Simulation summary

We ran r2SCAN on ordered W0.5Mo0.5 [R3, no. 146] (ε_biax = -2.4% in the (10-10) plane) and found that its V/N is 15.7 Å³/atom.
When SnSi2Ge3 [P3m1, no. 156] is calculated with PBEsol, the DOS within ~0.2 eV of E_F is 0.058 states/eV per atom.
When zinc-blende Si0.5Ge0.5 is calculated with optB88-vdW, the V/N is 22.2 Å³/atom.
We ran PBE on TlGaSe2 [I222, no. 23] (+1% [010] uniaxial strain) and found that its m_e* is 0.23 m_e.
When CoGe [Pm-3m] is calculated with PBEsol, the magnetic moment per atom is 0.34 μ_B/atom.
We ran PBEsol on NaCuSe [P4/nmm, no. 129] (-1% [110] uniaxial strain) and found that its mean lateral strain ε_lat is 0.385 %.
We ran r2SCAN+rVV10 on PbSi4CGe4 [R3m, no. 160] (remark: doubtful: it includes the strain energy of another functional's geometry) and found that its enthalpy of formation is 0.42 eV/atom.
We ran PBE on Lu2Ge2O5 [P-3m1, no. 164] (remark: doubtful: it includes the strain energy of another functional's geometry) and found that its enthalpy of formation is -2.10 eV/atom.